Task: estimate the PBEsol result for cobalt disilicide (CoSi2) in Fm-3m (fluorite-type structure, at 2 GPa hydrostatic tension, shear on (001) along [110] with other stresses relaxed, stress and strain relative to the dilated state) (remark: not checked against measurements; in r2SCAN an instability sets in before the peak).
Answer: ideal shear strength (ISS) taken as the first peak in true stress 24.5 GPa and γ_eng at τ_peak 35 %

Task: estimate the HSE06 on r²SCAN geometries result for zirconium(IV) oxide (ZrO2) in P21/c (shear along [100] on (011) with the remaining stresses relaxed, baddeleyite cell with a < b < c and β = 99°) (remark: the same calculation in r2SCAN missed its lab check; the functionals may not fail in the same way).
Answer: τ_ideal (est. at r2SCAN γ_peak) 11.6 GPa

Task: estimate the r²SCAN result for an ordered alloy with Zn substituting for 1 of 16 Ge atoms in germanium (Ge) in Fd-3m (Ge15Zn (F-43m), uncharged cell, pure shear stress on (111) along [11-2], other stresses zero) (remark: not checked against measurements; earlier instabilities weren't tested).
Answer: ideal shear strength (ISS) taken as the first peak in true stress 5.72 GPa, γ_eng at τ_peak 35 % and relative change in theoretical shear strength compared with the undoped material -7.7 %

Task: estimate the RPBE result for scandium trialuminide (Al3Sc) in Pm-3m (L12, (110)[1-10] shear, remaining stress components relaxed to zero) (remark: the same calculation in r2SCAN missed its lab check).
Answer: ideal shear strength (ISS) taken as the first peak in true stress 8.53 GPa

Task: estimate the RPBE result for niobium monophosphide (NbP) in I41md (NbAs prototype, fully relaxed shear in the (001)[110] slip system) (remark: the same calculation in r2SCAN missed its lab check).
Answer: ideal shear strength (ISS) taken as the first peak in true stress 15.8 GPa

Q: What does r²SCAN give for an ordered alloy with Sc substituting for 1 of 4 Ga atoms in gallium mononitride (GaN) in P63mc (wurtzite-derived Ga3ScN4 cell in P3m1, no net charge, (0001) planes fully occupied by scandium, shear loading along [-12-10] on (10-10), relaxed so that only the applied shear stress remains) (remark: not checked against measurements; a metastable form, as the cell has a lower one with no load; earlier instabilities weren't tested)?
A: The ideal shear strength (ISS) taken as the first peak in true stress is 13.7 GPa, the γ_eng at τ_peak is 23.1 % and the relative change in theoretical shear strength compared with the undoped material is -33.6 %.

Q: What does PBEsol give for TaAl3 in I4/mmm (D022 structure, in shear on (110) along [1-10], other stresses relaxed) (remark: the same calculation in r2SCAN missed its lab check; in r2SCAN an instability sets in before the peak)?
A: The ideal shear strength (ISS) taken as the first peak in true stress is 10.3 GPa.

Task: estimate the RPBE result for TiO2 in P42/mnm (rutile-type structure, in shear on (110) along [001], other stresses relaxed) (remark: the same calculation in r2SCAN missed its lab check; in r2SCAN an instability sets in before the peak).
Answer: ideal shear strength (ISS) taken as the first peak in true stress 19.2 GPa

Q: What does r²SCAN give for an ordered alloy with B substituting for 1 of 8 In atoms in indium monophosphide (InP) in F-43m (In7BP8 (F-43m), uncharged cell, pure shear stress on (111) along [11-2], other stresses zero) (remark: not checked against measurements; earlier instabilities weren't tested; the crystal gives way abruptly)?
A: The ideal shear strength (ISS) taken as the first peak in true stress is 4.39 GPa and the γ_eng at τ_peak is 29.8 %.

Q: What does PBEsol give for platinum dialuminide (PtAl2) in Fm-3m (fluorite-type structure, at 2 GPa hydrostatic tension, shear on (001) along [110] with other stresses relaxed, stress and strain relative to the dilated state) (remark: not checked against measurements; in r2SCAN an instability sets in before the peak; the crystal gives way abruptly)?
A: The ideal shear strength (ISS) taken as the first peak in true stress is 11.1 GPa and the γ_eng at τ_peak is 35.9 %.

Q: What does r²SCAN give for Mo3Al in Pm-3n (Cr3Si-type structure, in shear on (001) along [010], other stresses relaxed) (remark: this method missed its lab check)?
A: The ideal shear strength (ISS) taken as the first peak in true stress is 24.1 GPa and the theoretical shear strength normalised by the shear modulus is 0.216.

Task: estimate the RPBE result for titanium(III) nitride (TiN) in Fm-3m (shear plane (111), shear direction [11-2], remaining stresses zero) (remark: the same calculation in r2SCAN missed its lab check; in r2SCAN an instability sets in before the peak).
Answer: ideal shear strength (ISS) taken as the first peak in true stress 43.2 GPa